{"compound": "ZnHg₇Se₄Te₄", "space_group": "P3m1, trigonal", "method": "HSE06", "remark": "doubtful: it includes the strain energy of another functional's geometry", "energy of mixing from Zn2SeTe and Hg2SeTe in the P3m1 structure [meV/atom]": 9.858}
{"compound": "Zn₅Hg₃Se₄Te₄", "space_group": "Cm, monoclinic", "method": "GGA-PBEsol", "energy of mixing from Zn2SeTe and Hg2SeTe in the P3m1 structure [meV/atom]": 15.32}